Computed values

r2SCAN+U predicts that Na3Mn2SbO6 (C2/m, no. 12) has an elastic stiffness constant C11 of 213 GPa, an elastic stiffness constant C12 of 83.9 GPa, an elastic stiffness constant C13 of 41.5 GPa, an elastic stiffness constant C22 of 219 GPa, an elastic stiffness constant C23 of 39.4 GPa and an elastic stiffness constant C33 of 167 GPa.
r2SCAN with spin–orbit coupling predicts that CaY2Te4 (P2/m, no. 10) has a SOC-induced split-off energy of the valence band of 0.88 eV, a magnitude of the valence-band spin splitting of 0.00 meV, a valence-band spin-splitting constant of 0.00 eV Å, an energy separation of the spin-split conduction bands of 0.00 meV and a spin-splitting coefficient α for conduction electrons of 0.00 eV Å.
r²SCAN predicts that Ti4MnPd15 (P4/mmm) has a ρλ figure of merit along the worst transport axis of 48.6 ×10⁻¹⁶ Ω m² and a current spin polarisation P of 10 %.
r2SCAN+rVV10 predicts that In(SeH)Se (Cc, no. 9) has a calculated E_g^dir of 1.06 eV.
HSE gives CdIn2F8 (C2/m, no. 12) a calculated E_g^dir of 5.66 eV and a calculated E_g^SOC of 5.58 eV.
GW (G0W0 from r2SCAN) gives barium tetragermanate-type BaSi4O9 (P321, no. 150) a calculated bandgap of 7.85 eV.
r²SCAN predicts that Sc2PdCu2 (P4/mbm) has an absorption cross section per particle volume (C_abs/V) for a small sphere immersed in water, 400 to 700 nm of 22 μm²/μm³ and an absorption cross section per particle volume (C_abs/V) for a small sphere immersed in water, 700 to 1350 nm of 5.7 μm²/μm³.
r2SCAN+U predicts that PbCrAsO6 (P312, no. 149) has an E_hull of 93 meV per atom, a density ρ of 6.38 g/cm^3 and a formation energy with SOC of -1.525 eV atom⁻¹.
r2SCAN+rVV10 predicts that C10H9F3N2O (P21, no. 4) has a minimum C–O interatomic distance of 1.41 Å.
r2SCAN+rVV10 predicts that Zn2(TeO3)Br2 (Pccn, no. 56) has a heat of formation of -1.26 eV atom⁻¹.
r2SCAN+rVV10 predicts that PbC12N4H10Br2 (P-1, no. 2) has a mean Bader atomic volume of lead of 24.4 Å3, a mean Bader atomic volume of carbon of 10.5 Å3, a mean Bader atomic volume of nitrogen of 15.6 Å3, a mean Bader atomic volume of hydrogen of 6.7 Å3 and a mean Bader atomic volume of bromine of 40.1 Å3.
r2SCAN+rVV10 gives Fr2EuH4 (I4/mmm) a DOS effective mass m_d* of the conduction band of 2.3 m₀, a N_C (300 K) of 8.7e+19 per cm³, an energy separation to the next conduction band of the same spin of 0.00 eV, a density-of-states mass m_d* for holes of 23 m₀, a VB effective density of states at 300 K of 2.8e+21 per cm³ and a splitting between the top valence band and the next same-spin band of 0.00 eV.
r2SCAN+U gives Zn2NpO2(PO4)2 (C2/m, no. 12) a magnitude of the Np spin magnetic moment with spin-orbit coupling of 0.79 Bohr magnetons and a total spin magnetization with SOC of 0.93 μB per formula unit.
r2SCAN+rVV10 predicts that RbAg2ReCl8 (P-1) has a heat of formation of -1.04 eV atom⁻¹.
r2SCAN with spin–orbit coupling gives K2LiReO4 (I-4) a magnitude of the valence-band spin splitting of 2 meV and an energy separation of the spin-split conduction bands of 270 meV.
HSE predicts that K2SrCd2Se4 (C2/m, no. 12) has a calculated E_g^dir of 2.13 eV and a calculated E_g^SOC of 2.08 eV.